First-principles data

| crystal | functional | remark | result |
|---|---|---|---|
| 2D heterostructure MoTeS/WSeTe | r²SCAN+rVV10 with HSE06 band edges | unreliable, as it has next to no gap | electron barrier from WSeTe into MoTeS -1.294 eV |
| 2D heterostructure HfS2/CdPSe3 | r²SCAN+rVV10 with HSE06 band edges | - | electron barrier from CdPSe3 into HfS2 -0.984 eV |
| 2D heterostructure phosphorene/CdI2 | r²SCAN+rVV10 with HSE06 band edges | - | electron barrier from CdI2 into phosphorene -0.285 eV |
| 2D heterostructure GaSe/W0.5Mo0.5Se2 | r²SCAN+rVV10 with HSE06 band edges | - | electron barrier from W0.5Mo0.5Se2 into GaSe 0.314 eV |
| PtS2 on WSeTe | r²SCAN+rVV10 with HSE06 band edges | - | electron barrier from WSeTe into PtS2 -0.988 eV |
| WSeTe on WTeS | r²SCAN+rVV10 with HSE06 band edges | - | electron barrier from WTeS into WSeTe 1.126 eV |
| Mo0.5W0.5S2 on WTe2 | r²SCAN+rVV10 with HSE06 band edges | - | electron barrier from WTe2 into Mo0.5W0.5S2 -0.365 eV |
| GaGeTe on SnSe2 | r²SCAN+rVV10 with HSE06 band edges | unreliable, as it has next to no gap | electron barrier from SnSe2 into GaGeTe 1.181 eV |
| 2D heterostructure In2Se3-tet/MoSe2 | r²SCAN+rVV10 with HSE06 band edges | - | electron barrier from MoSe2 into In2Se3-tet -0.164 eV |
| 2D heterostructure PtSeS/PtTeS | r²SCAN+rVV10 with HSE06 band edges | - | electron barrier from PtTeS into PtSeS 0.595 eV |
| 2D heterostructure HgI2/MoS2 | r²SCAN+rVV10 with HSE06 band edges | - | electron barrier from MoS2 into HgI2 0.270 eV |
| 2D heterostructure GaSe/TeO2 | r²SCAN+rVV10 with HSE06 band edges | - | electron barrier from TeO2 into GaSe -0.386 eV |
| 2D heterostructure SnS2/GeH | r²SCAN+rVV10 with HSE06 band edges | unreliable, as it has next to no gap | electron barrier from GeH into SnS2 -1.776 eV |
| MoSTe on PdSe2 | r²SCAN+rVV10 with HSE06 band edges | - | electron barrier from PdSe2 into MoSTe 0.349 eV |
| 2D heterostructure W0.25Mo0.75S2/WSe2 | r²SCAN+rVV10 with HSE06 band edges | - | electron barrier from WSe2 into W0.25Mo0.75S2 -0.557 eV |
| 2D heterostructure SnS/arsenene | r²SCAN+rVV10 with HSE06 band edges | - | electron barrier from arsenene into SnS 0.542 eV |
| 2D heterostructure MoSi2N4/SnS | r²SCAN+rVV10 with HSE06 band edges | - | electron barrier from SnS into MoSi2N4 -0.711 eV |
| 2D heterostructure W0.5Mo0.5Te2/HfSeS | r²SCAN+rVV10 with HSE06 band edges | - | electron barrier from HfSeS into W0.5Mo0.5Te2 1.016 eV |
| WSeS on In2Se3-oct | r²SCAN+rVV10 with HSE06 band edges | - | electron barrier from In2Se3-oct into WSeS 1.266 eV |
| 2D heterostructure MoTeS/W0.25Mo0.75Te2 | r²SCAN+rVV10 with HSE06 band edges | - | electron barrier from W0.25Mo0.75Te2 into MoTeS -0.921 eV |
| 2D heterostructure MoS2/WSeTe | r²SCAN+rVV10 with HSE06 band edges | - | electron barrier from WSeTe into MoS2 -0.917 eV |
| WTeS on PdSe2 | r²SCAN+rVV10 with HSE06 band edges | - | electron barrier from PdSe2 into WTeS -0.656 eV |
| 2D heterostructure WSe2/W0.75Mo0.25Se2 | r²SCAN+rVV10 with HSE06 band edges | - | electron barrier from W0.75Mo0.25Se2 into WSe2 0.069 eV |
| 2D heterostructure MoTe2/GeSe | r²SCAN+rVV10 with HSE06 band edges | - | electron barrier from GeSe into MoTe2 -0.571 eV |
| 2D heterostructure ZrNBr/WS2 | r²SCAN+rVV10 with HSE06 band edges | - | electron barrier from WS2 into ZrNBr -0.620 eV |
| 2D heterostructure WSeTe/phosphorene | r²SCAN+rVV10 with HSE06 band edges | - | electron barrier from phosphorene into WSeTe 0.582 eV |
| 2D heterostructure In2Se3-tet/ZnPS3 | r²SCAN+rVV10 with HSE06 band edges | - | electron barrier from ZnPS3 into In2Se3-tet -0.652 eV |